At the ωB97M-V/SMD//B3LYP-D4 level, the Si–N bond-breaking reaction of Si(NH2)3-NHSiH3 (a cluster representing silicon nitride) with HF and H3PO4 in water (3 additional explicit water molecules, 1 M preassociated etchant, associative pathway) (remark: this method missed its lab check) shows a Gibbs energy change from the separated reactants to the fifth transition state (Si–N bond rupture) at 25 °C of -78.4 kJ/mol.
According to LC-ωPBE-D3(BJ)/SMD//B3LYP-D4, the aqueous cleavage of the Si-N bond of SiF3-NHSiH3 (a cluster model of silicon nitride) by water (helped by H2SO4) (3 further explicit waters, etchant at 1 mol/L, its parts already together, associative path) (remark: this method missed its lab check; no saddle was found, so a constrained structure stands in for it) has a Gibbs energy change from the separated reactants to the fifth transition state (Si–N bond rupture) at 25 °C of 18.5 kJ/mol.